rev-vdW-DF2//r²SCAN+rVV10 gives the etch step (*Ge)2(*GeCl)GeCl + NH3(g) → (*Ge)2(*GeCl)Ge(NH2) + HCl(g) (NH3 replacing Cl) on Cl-Ge(100) surface (2×1, 1 Cl on each dimer atom) (A_cell = 1.28 nm²) (remark: r2SCAN+rVV10 missed its lab check on barriers; the saddle may be that of another motion) an energy barrier measured from an intermediate state of 0.92 eV.
rev-vdW-DF2//r²SCAN+rVV10 gives the etch step (*NH)3SiF + HF(g) + HF(g) → (*NH)2SiF2 + *NH2 + HF(g) (HF breaking the Si-N back bond, with a second HF as the proton's relay; NH in place of three of the site's O neighbours) on hydroxylated α-cristobalite SiO2(101) surface with a single-silanol density of 4.9 OH/nm² (1.63 nm² slab cell) (remark: r2SCAN+rVV10 missed its lab check on barriers; a higher saddle may lie on the way; the saddle covers only a later part of the step) a forward activation barrier starting from the adsorbed reactant of 0.55 eV and a ΔE_TS (relative to the separated reactants) of -0.56 eV.
RPBE//r²SCAN+rVV10 gives the etch step (*As)(*Br)GaBr2 → the surface without it + GaBr3(g) (GaBr3 leaving; once the site has reacted with 3 Br2) on unpassivated GaAs(110) surface (A_cell = 1.35 nm²) (remark: not checked against measurements; no saddle was found) a forward barrier height ΔE‡ of 0.00 eV.
HSE06-D3(BJ)//r²SCAN+rVV10 with a ωB97M-V cluster correction predicts that the etch step (*Si)2(*SiH)Si(NH2) + HF(g) → (*Si)(*SiH)SiF(NH2) + *SiH (HF breaking the Si-Si back bond) on Si(100)-(2×1), with one NH2 and one H on each dimer, and every NH2 on the same side of the row (1.18 nm² cell) (remark: r2SCAN+rVV10 missed its lab check on barriers) has an E(TS) − E(adsorbed reactants) of 1.92 eV, a ΔE_TS vs. isolated reactants of 1.21 eV and a reverse barrier of 1.97 eV.